First-principles data

formula	system	theory	remark	result
amorphous In-Zn oxide (In:Zn = 2:1)	O atom (bonded to 2 In and 2 Zn; 3.53 Å from the defect) at an O vacancy holding one H (charge +1; as H on metal; the missing O was bonded to 4 In; nearest metals In at 2.1 Å, In at 2.2 Å, In at 2.4 Å, In at 2.8 Å and Zn at 3.7 Å)	LAK on r²SCAN geometries	such values missed their lab check; a learned potential made the glass; the structure isn't a minimum in HSE06	C_Q (e²qQ/h) of ¹⁷O -1.99 MHz
Zn(C2H5)2Cl(a) → Zn(C2H5)Cl(a) + C2H5(a) on the tungsten (110) surface	-	harmonic transition-state theory on RPBE//rev-vdW-DF2	a bond is so stretched that an adsorbate may be little more than its pieces; the path may not begin at the reactant's pose; a reactant or product has no intact minimum; further bonds break past the saddle	log₁₀ of the forward rate constant k_f (s⁻¹) at 200 °C 11.8; log₁₀ of the forward rate constant k_f (s⁻¹) at 300 °C 11.8; log₁₀ of the forward rate constant k_f (s⁻¹) at 400 °C 11.9